*NHN → *N2 + *H over Ru(10-15) was studied in optB88-vdW//rev-vdW-DF2 (remark: not checked against measurements), where its reaction energy with each species adsorbed separately equals -0.22 eV.

Within RPBE//rev-vdW-DF2, (CH3)3CN* + O* → CH3C(CH2)(CH3)N* + OH* on Mo(111) (remark: not checked against measurements) is found to have a reaction energy with each species adsorbed separately of 0.39 eV.

The reaction Ru(cymene)(chd) → Ru(cymene)* + chd* (with further changes of bonds; Ru(cymene)(chd) = (1,3-cyclohexadiene)(p-cymene)ruthenium) on clean C54-TiSi2(001) surface (1.57 nm² cell) was studied in RPBE//r2SCAN+rVV10 (remark: not checked against measurements; the slab has a lower form), where its reaction energy to the adsorbed products, relative to the separated reactants equals -1.15 eV.

Within optB88-vdW//rev-vdW-DF2, the surface dissociation step CH3CH(CH2)CH3* + * → CH3C(CH2)CH3* + H* on Al/Ni-terminated NiAl(110) (remark: not checked against measurements) is found to have a reaction energy with each species adsorbed separately of -0.07 eV.

Within HSE06-D3(BJ)//r2SCAN+rVV10, the etch step *OH + *OH → *O + H2O(g) (H2O forming from OH and a neighbouring OH; once the site has reacted with 2 HBr) on bare amorphous HfO2 surface (1.19 nm² cell) (remark: not checked against measurements; one patch of a glass that a learned potential made; the initial surface may have a lower form) is found to have a reaction energy including product desorption of 1.70 eV and a surface reaction energy before product desorption of 0.59 eV.

The reaction BuPO3H2 → O2P(OH)Bu* + H* (by O-H scission; BuPO3H2 = butylphosphonic acid) on W (110), bare (1.13 nm² cell) was studied in r2SCAN+rVV10 (remark: not checked against measurements), where its reaction energy with the products still adsorbed and the surface annealed, referenced to the separated reactants equals -3.89 eV.

the reaction Zn(C2H5)(acac)* → Zn(acac)* + C2H5* on Ir(111) (acac: acetylacetonate) was studied in RPBE//rev-vdW-DF2 (remark: this method puts whole depositions too far uphill), where its reaction energy with each species adsorbed separately equals -0.32 eV.

decomposition of adsorbed CHC to adsorbed CH and adsorbed atomic carbon on Si-terminated TaSi2(10-12) was studied in optB88-vdW//rev-vdW-DF2 (remark: not checked against measurements; the surface itself rearranges), where its reaction energy with each species adsorbed separately equals 0.39 eV.